formula, space group, functional, remark, ω_max(Γ) [cm-1]
monoclinic Sr2CuO6H6, "P2_1/c, monoclinic", r²SCAN+U, without LO-TO splitting, 3689